{"compound": "rhombohedral indium gallium arsenide (In₄Ga₃As₇)", "space_group": "R3m", "system": "R3m order with 29% unlike pairs", "method": "SevenNet-l3i5 (machine-learned potential)", "formation energy [eV per atom]": -0.26}
{"compound": "Heusler ZnCo₂Ge", "method": "PBEsol", "formation energy [eV per atom]": -0.20}